Simulation summary

Na2LaCu2Te4 (C2/m) / r²SCAN+rVV10 / shear modulus 9 GPa / Young's modulus 25 GPa
Ag2Ga2Te3Se (C2), (001) surface / r²SCAN+rVV10 / surface energy 0.5 J/m²
La9Al5Se21 (R3) / HSE06 / volume 27 Å³ per atom
CrB-type niobium monoboride(111) slab, slab: large / r²SCAN / adsorption energy of H by r2SCAN -0.70 eV / adsorption energy of N by r2SCAN -2.33 eV / adsorption energy of H less that of N by r2SCAN 1.627 eV
Ag₁₆Cu₈RhO₃₂P₇ (P1, No. 1) / r²SCAN / density 6.22 g/cm³ / energy above competing phases 106 meV/atom / cohesive energy 4.21 eV/atom
famatinite Cu₃SbS₄ (I4̄2m, No. 121) / r²SCAN / magnetic moment 0.0 μB per atom
AlGaP₂ (R3m, No. 160) / DD-r²SCANH with spin-orbit coupling / excess of the least direct gap over the band gap by DD-r2SCANH 0.52 eV
double perovskite MgCa₂TeO₆ / r²SCAN+rVV10 / formation energy -2.6 eV per atom
Ti₇MoC₁₆O₄₈ (P1̄, No. 2) / r²SCAN / density 2.76 g/cm³ / energy above competing phases 57 meV/atom / cohesive energy 6.03 eV/atom
full-Heusler GaNbNi₂(110) slab / r²SCAN (remark: on (110), N next to Nb, H to Nb and Ni) / barrier to splitting adsorbed NH3 in r2SCAN 0.90 eV / energy of NH3's fragments side by side in r2SCAN -1.84 eV / transition-state energy for splitting NH3 in r2SCAN -0.451 eV
Th2CI3 (C2/m), (001) surface / r²SCAN+D4 / work function 4.0 eV
Sc4S (R-3m), interstitial He / r²SCAN / binding energy of one added He atom -1.49 eV / volume that one added He atom takes up 3.7 Å³ / change of the cell's net moment with one He atom added 6.02 μB
BaGa2O3S (Imm2), (010) surface / r²SCAN / surface energy 0.7 J/m²
niobium subcarbide (P3̄m1, No. 164), isolated S solute atom / r²SCAN / heat of solution of S on C's site -1.03 eV / heat of solution of S on C's site at saturation 1.37 eV / change of volume by one atom of S on C's site 7.9 Å³
Cu₂BiLa₃O₈ (P4mm, No. 99) / r²SCAN / density 7.35 g/cm³ / energy above competing phases 39 meV/atom / cohesive energy 5.60 eV/atom / states at Fermi level 0.05 per eV per atom
OsReHf₂(331) slab (Fm3̄m, No. 225) / r²SCAN / surface energy 3.0 J/m²
AlFe₄Si₃ (P4/mmm, No. 123) / r²SCAN / volume 10 Å³ per atom
TiHf₂O₆ (Pbcn, No. 60) / r²SCAN, with faces that a learned potential relaxed and DFT didn't / formation energy of a 5 nm particle, from slabs that a learned potential relaxed and DFT didn't -3.481 eV per atom
Ni₃₁FeMo₁₆ (Fmm2, No. 42) / PBEsol (remark: the magnetic order is undecided) / magnetic moment 0.0 μB per atom
SnCu₃(101̄0) slab (P6₃/mmc, No. 194) / r²SCAN / adsorption energy of F by r2SCAN -0.307 eV
ScAlN2 (Pna21), (110) surface / r²SCAN / surface energy 1.9 J/m²
AgBaAs(101̄2) slab (P6₃/mmc, No. 194) / r²SCAN / surface energy 0.6 J/m²
Ti2NbAl (Cmcm), (041) surface / r²SCAN / work function 3.9 eV
tetragonal spinel nickel rhodite / r²SCAN / calculated band gap 0.8 eV
GeSe₂O₆(011) slab (P2₁/c, No. 14) / HSE06, as a correction to r²SCAN / electron affinity by HSE06 2.89 eV / ionisation energy by HSE06 at the most stable face 8.66 eV
La2NiTiO6 (P21/c) / r²SCAN+U / free energy of adsorbed OH 0.48 eV / overpotential of oxygen evolution 0.82 V / free energy of the step from OH to O 2.05 eV
tin hypothiodiphosphate (R3̄, No. 148), spin-unpolarized / HSE06+D3 / calculated band gap 2.0 eV
CuAuGa2O4 (P-6m2), (11-20) surface / r²SCAN / surface energy 1.1 J/m²
AgSbTe (C2/m, No. 12) / r²SCAN+rVV10 / energy of the cheapest swap of two unlike atoms 0.50 eV
BeTa₄B₃ (Amm2, No. 38) / r²SCAN / formation energy -0.8 eV per atom
SnZnAg₂SeS₃ (Cm, No. 8) / HSE06 with spin-orbit coupling where it matters, averaged at 300 K, over all directions / mean hole mass in HSE06 0.67 mₑ
Ga₁₂Si₃₆C₃₆PN₁₁ (Cm, No. 8) / r²SCAN / density 4.00 g/cm³ / energy above competing phases 79 meV/atom / cohesive energy 5.90 eV/atom